When a (110) slab of Ga<sub>2</sub>S<sub>3</sub> (digallium trisulfide) (Imm2) (S-terminated, with Ga beneath, from the bulk band edges) is calculated with hybrid DFT (HSE06), the electron affinity (EA) is 4.17 eV.
When huntite-type holmium aluminium borate(10-11) surface (O-terminated, with O and B beneath, from the bulk band edges) is calculated with hybrid DFT (HSE06) (remark: 4f levels left out), the electron affinity (EA) is 1.17 eV.
When the (102) surface of MgZn2BeO4 (I-42m) (ending in O over MgZn2BeO2, from the bulk band edges) is calculated with DFT (r2SCAN), the electron affinity (EA) is 3.36 eV.
We ran DFT (r2SCAN) on the (001) surface of Ca3Si2O7 (P21/c) (ending in O over Ca and SiO2, from the bulk band edges) and found that its electron affinity (EA) is 1.07 eV.
When a (0001) slab of MgAl<sub>2</sub>S<sub>4</sub> (magnesium thioaluminate) (R-3m) (S-terminated, with Al beneath, from the bulk band edges) is calculated with r2SCAN+rVV10, the electron affinity (EA) is 3.15 eV.
When Mg<sub>7</sub>NiO<sub>8</sub>(100) surface (P4/mmm) (Mg<sub>3</sub>NiO<sub>4</sub>-terminated, with Mg<sub>4</sub>O<sub>4</sub> beneath, from the bulk band edges) is calculated with hybrid DFT (HSE06), the electron affinity (EA) is 0.51 eV.
When Zn<sub>4</sub>InGaO<sub>7</sub>(0001) surface (P6<sub>3</sub>/mmc) (terminated by a half layer of GaO, with O beneath, from the bulk band edges) is calculated with DFT (r2SCAN), the electron affinity (EA) is 4.73 eV.
We ran hybrid DFT (HSE06) on CaFeOSe(130) surface (Cmc2<sub>1</sub>) (O-terminated, with Fe beneath, from the bulk band edges) and found that its electron affinity (EA) is 2.21 eV.
We ran DFT (r2SCAN) on Sm<sub>3</sub>IrO<sub>7</sub>(12-1) surface (Pm) (O-terminated, with O and O beneath, from the bulk band edges) (remark: 4f levels left out) and found that its electron affinity (EA) is 5.23 eV.
When Be<sub>2</sub>PN<sub>3</sub>(110) surface (Cmc2<sub>1</sub>) (BePN<sub>2</sub>-terminated, with BeN beneath, from the bulk band edges) is calculated with hybrid DFT (HSE06), the electron affinity (EA) is 1.25 eV.
We ran hybrid DFT (HSE06) on Sr<sub>2</sub>DyRuO<sub>6</sub>(10-1) surface (P2<sub>1</sub>/c) (O-terminated, with O and O beneath, from the bulk band edges) (remark: 4f levels left out) and found that its electron affinity (EA) is 3.94 eV.
We ran hybrid DFT (HSE06) on a (001) slab of KGdMo<sub>2</sub>O<sub>8</sub> (potassium gadolinium double molybdate) (P-1) (K-terminated, with O beneath, from the bulk band edges) and found that its electron affinity (EA) is 1.83 eV.
We ran hybrid DFT (HSE06) on alpha-mercury(II) sulfide(10-12) surface (S-terminated, with Hg beneath, from the bulk band edges) and found that its electron affinity (EA) is 4.24 eV.
When the (101) surface of Ba(OH)Br (Pnma) (ending in Br over H, from the bulk band edges) is calculated with hybrid DFT (HSE06), the electron affinity (EA) is 1.20 eV.
We ran hybrid DFT (HSE06) on CuCrSnS<sub>4</sub>(001) surface (Imma) (Cu-terminated, with Cr<sub>2</sub>S<sub>4</sub> beneath, from the bulk band edges) and found that its electron affinity (EA) is 4.70 eV.
When BaMg<sub>2</sub>FeH<sub>8</sub>(10-11) surface (P-3m1) (terminated by a half layer of Ba, with 2 H beneath, from the bulk band edges) is calculated with DFT (r2SCAN), the electron affinity (EA) is 0.89 eV.
When a (011) slab of stibivanite-2O (VSb<sub>2</sub>O<sub>5</sub>) (O-terminated, with Sb, O and VO beneath, from the bulk band edges) is calculated with hybrid DFT (HSE06), the electron affinity (EA) is 2.82 eV.
We ran hybrid DFT (HSE06) on enargite-type copper selenophosphate(110) surface (CuSe-terminated, with CuSe and Cu beneath, from the bulk band edges) and found that its electron affinity (EA) is 4.07 eV.
When the (10-10) surface of NiMnSe2 (P-3m1) (ending in Se over NiMn, from the bulk band edges) is calculated with hybrid DFT (HSE06), the electron affinity (EA) is 4.56 eV.
We ran r2SCAN+U on the (110) surface of BaMn2Si2O7 (C2/c) (ending in O over O and O, from the bulk band edges) and found that its electron affinity (EA) is 2.25 eV.
When RhSbP(100) surface (P2<sub>1</sub>/c) (Sb-terminated, with Rh beneath, from the bulk band edges) is calculated with DFT (r2SCAN), the electron affinity (EA) is 4.36 eV.
We ran hybrid DFT (HSE06) on RbMg(CO<sub>3</sub>)F(11-20) surface (P-62m) (MgF-terminated, with Mg<sub>2</sub>OF<sub>2</sub> beneath, from the bulk band edges) and found that its electron affinity (EA) is 0.16 eV.
We ran hybrid DFT (HSE06) on CuZn<sub>2</sub>AlSe<sub>4</sub>(101) surface (I-42m) (terminated by a half layer of Cu, with Se beneath, from the bulk band edges) and found that its electron affinity (EA) is 3.74 eV.
When SrAgAsO<sub>4</sub>(010) surface (Cmcm) (terminated by a half layer of O, with Ag beneath, from the bulk band edges) is calculated with hybrid DFT (HSE06), the electron affinity (EA) is 4.43 eV.
When the (110) surface of Sr3VO6 (Cmc21) (ending in O over Sr and O, from the bulk band edges) is calculated with DFT (r2SCAN), the electron affinity (EA) is 3.52 eV.
When Ca<sub>3</sub>Al<sub>2</sub>P<sub>4</sub>(110) surface (C2/c) (Ca-terminated, with P beneath, from the bulk band edges) is calculated with DFT (r2SCAN), the electron affinity (EA) is 2.04 eV.
When AlPSe<sub>3</sub>S(1-11) surface (P1) (terminated by a half layer of Se, with S beneath, from the bulk band edges) is calculated with hybrid DFT (HSE06), the electron affinity (EA) is 4.98 eV.
We ran hybrid DFT (HSE06) on double perovskite Sr<sub>2</sub>YSbO<sub>6</sub>(10-1) surface (O-terminated, with O and O beneath, from the bulk band edges) and found that its electron affinity (EA) is 1.33 eV.
When monoclinic yttrium oxytungstate(001) surface (terminated by a half layer of Y, with 2 O beneath, from the bulk band edges) is calculated with DFT (r2SCAN), the electron affinity (EA) is 2.62 eV.
When HfTiS<sub>4</sub>(100) surface (C2/m) (terminated by 2 S, with HfTi beneath, from the bulk band edges) is calculated with hybrid DFT (HSE06), the electron affinity (EA) is 5.52 eV.
We ran DFT (r2SCAN) on In<sub>3</sub>(PO<sub>4</sub>)<sub>2</sub>(100) surface (I-43d) (terminated by a half layer of O, with P, 2 O, 3 In, 2 O, P, 4 O and P beneath, from the bulk band edges) and found that its electron affinity (EA) is 3.49 eV.
We ran hybrid DFT (HSE06) on Ag<sub>2</sub>InBS<sub>4</sub>(101) surface (I-4) (Ag-terminated, with S beneath, from the bulk band edges) and found that its electron affinity (EA) is 3.92 eV.